Calculated properties

Within harmonic transition-state theory on RPBE//rev-vdW-DF2, *CH3N → *CH3 + *N on Al3Ti(110) (Al-terminated) is found to have a 200 °C forward rate constant, log10(k/s⁻¹) of -4.9, a 300 °C forward rate constant, log10(k/s⁻¹) of -1.6, a 400 °C forward rate constant, log10(k/s⁻¹) of 0.7 and a log10(k_rev/s⁻¹) at 300 °C, per site at unit coverages of -3.2.
ScHBr2(a) → ScBr2(a) + H(a) on Al3Sc(111)-Al/Sc was studied in harmonic transition-state theory on rev-vdW-DF2 (remark: this method missed its lab check on barriers), where its 200 °C forward rate constant, log10(k/s⁻¹) equals 11.2, its 300 °C forward rate constant, log10(k/s⁻¹) equals 11.6, its 400 °C forward rate constant, log10(k/s⁻¹) equals 11.8 and its log10(k_rev/s⁻¹) at 300 °C, per site at unit coverages equals 10.9.
Within harmonic transition-state theory on rev-vdW-DF2, *SiBrN(CH3)2 → *SiN(CH3)2 + *Br on NbSi2(10-12) (Si-terminated) (remark: this method missed its lab check on barriers) is found to have a 200 °C forward rate constant, log10(k/s⁻¹) of 7.2, a 300 °C forward rate constant, log10(k/s⁻¹) of 8.3, a 400 °C forward rate constant, log10(k/s⁻¹) of 9.0 and a log10(k_rev/s⁻¹) at 300 °C, per site at unit coverages of 3.4.
Within harmonic transition-state theory on RPBE//rev-vdW-DF2, CCC(a) → C2(a) + C(a), CoSi(100), Co/Si termination is found to have a 200 °C forward rate constant, log10(k/s⁻¹) of 0.1, a 300 °C forward rate constant, log10(k/s⁻¹) of 2.4 and a 400 °C forward rate constant, log10(k/s⁻¹) of 4.0.